When dysprosium-doped AlN, rocksalt phase, doping level 16.7% of cation sites (cell and ions relaxed to zero stress, single Al40Dy8N48 SQS cell) is calculated with r²SCAN+rVV10, the mean net Bader charge of Al is 2.52 e, the mean net Bader charge of Dy is 1.89 e and the mean net Bader charge of N is -2.41 e.
When polar orthorhombic ZrO2 whose cation sites are 6.25% Al and 3.12% Ce, with 1.56% of the O sites vacant to compensate (cell and ions relaxed to zero stress, single Zr29Al2CeO63 SQS cell) is calculated with r²SCAN+rVV10, the mean net Bader charge of Al is 2.60 e, the mean net Bader charge of Zr is 2.68 e, the mean net Bader charge of Ce is 2.37 e and the mean net Bader charge of O is -1.36 e.
We ran r²SCAN+rVV10 on wurtzite AlN with In on 4.17% of the cation sites and La on 4.17% of the cation sites (stress-free, one quasi-random Al44In2La2N48 cell) and found that its mean net Bader charge of Al is 2.50 e, its mean net Bader charge of In is 1.53 e, its mean net Bader charge of La is 1.81 e and its mean net Bader charge of N is -2.43 e.
We ran r²SCAN+rVV10 on monoclinic P21/c Hf0.5Zr0.5O2 with 12.5% cation-site Al doping and 3.12% of O sites vacant for charge compensation (-2% biaxial strain relative to the polar phase's (111) plane, lowest-energy orientation for this phase, one Hf14Zr14Al4O62 SQS cell) (remark: the monoclinic phase is strongly distorted) and found that its mean net Bader charge of Al is 2.59 e, its mean net Bader charge of Hf is 2.72 e, its mean net Bader charge of Zr is 2.68 e and its mean net Bader charge of O is -1.39 e.